DFT results

Q: What does DFT-r2SCAN give for Al segregated at the Σ5 (310)[001] symmetric tilt grain boundary in fcc Cu (segregation site: most compressed Cu, boundary area per solute atom = 0.81 nm²) (remark: this method missed its lab check)?
A: The E_seg relative to a substitutional site in bulk Cu (negative if bound) is 0.03 eV.